Computed values

PbCu12Zn6Ge5S24 [C2] by r2SCANh => volume 19.3 A^3/atom
Ge8Se7S [P-1, no. 2] by HSE06 hybrid DFT => theoretical E_gap 1.43 eV
AgVF6 [Ia-3, no. 206] by r2SCAN meta-GGA => heat of formation -2.57 eV per atom
Ba2Gd5Sb3Te4 [I4/mmm, no. 139], (001) surface by r2SCAN meta-GGA => surface energy σ 0.27 J m⁻²
Cu3O [I-4m2], (001) surface, slab: large by r2SCAN meta-GGA => r²SCAN ΔE_ads(H) 0.05 eV, r²SCAN ΔE_ads(O) 2.12 eV, difference in adsorption energies (H minus O) at the r²SCAN level -2.07 eV
Ni29Al5P5 [P4mm, no. 99] by r2SCAN meta-GGA => volume 11.2 A^3/atom
V4S7 [C2/m, no. 12] by r2SCAN+rVV10 (remark: the magnetic order is undecided) => largest atom-resolved magnetic moment 1.77 Bohr magnetons, spontaneous magnetization 0.40 T, Fermi-level spin polarization magnitude 93 %, FM stabilisation energy against the most favourable competing order 0.0 meV per magnetic atom
Ga4As3N [P-43m] by r2SCAN meta-GGA => heat of formation -0.28 eV per atom
Ag2Au8Al [C2/m], (31-1) surface by RPBE (remark: perhaps lowered by a distortion) => surface energy σ 0.57 J m⁻²
Ba3In3Ge2TaO14 [P3], interstitial H by r2SCAN, against HSE06's band edges => donor level below the CBM 0.59 eV, defect acceptor level above the valence band edge 3.79 eV, depth of the defect's deepest level from the nearer band edge 0.59 eV, defect formation energy of the +1 hydrogen interstitial at the valence band edge with respect to gaseous H2 -2.20 eV
Ta49As6Se17 [P1, no. 1] by r2SCAN+rVV10 => magnetic moment per atom 0.00 μB/atom
tetragonal indium monotelluride by r2SCAN meta-GGA => magnetic moment per atom 0.00 μB/atom